DFT results

Within RPBE//r²SCAN+rVV10, the etch step *Ga + *AsH2 + HCl(g) → *Ga-Cl + AsH3(g) (HCl turning AsH2 into AsH3; once the site has reacted with 1 HCl) on GaAs(110), with one OH on each top Ga and one H on each top As (1.35 nm^2 surface supercell) (remark: not checked against measurements; a barrierless path may exist; a higher saddle may lie on the way; a lower path may exist; a surface atom is also pulled from its site; other bonds change too; the saddle covers only a later part of the step; the surface is metastable, as it has a lower form) is found to have an activation energy from the adsorbed state of 0.94 eV. Within r²SCAN+rVV10, an unsupported 10-cation-layer HfO2 (-101) slab cleaved from the monoclinic P21/c phase (bare surfaces) (remark: not checked against measurements) is found to have a cation layer 1–2 spacing (surface layer = 1, avg. of both sides) of 1.788 Å, a cation layer 2–3 spacing (surface layer = 1, avg. of both sides) of 1.952 Å, a cation layer 3–4 spacing (surface layer = 1, avg. of both sides) of 1.986 Å, a cation layer 4–5 spacing (surface layer = 1, avg. of both sides) of 1.957 Å and a cation layer 5–6 spacing (surface layer = 1, avg. of both sides) of 1.964 Å. Within r²SCAN+rVV10 on rescaled PBEsol geometries, the step (edge ∥ [010]) on the (100) surface (Al termination) of NiAl (Pm-3m, no. 221) (single-height step on vicinal (201) with 5.7 Å wide terraces, no reconstruction, PBEsol lowest-energy edge at midpoint chemical potentials, minimum coordination number 8 at Al, Al-deficient by 0.5 atoms per repeat unit with respect to the bulk and terraces) (remark: such dipoles came out smaller than the few measured ones) is found to have a step dipole moment per repeat unit (positive when it reduces the work function) of -0.181 D. The reaction SiH2Cl* → SiH2* + Cl* (further dissociation; following SiH2Cl2 → SiH2Cl* + Cl*; the grafted Si is bonded to two Ir of the surface) on adsorbate-free Ir(111) (periodic surface cell, 1.02 nm²) was studied in rev-vdW-DF2//r²SCAN+rVV10 (remark: not checked against measurements; a ligand had already left the adsorbed group, unlike in the equation; the starting fragment isn't quite the equation's), where its reaction energy (ΔE_rxn) equals 0.06 eV and its reaction energy to the product at the most stable site found equals -0.06 eV.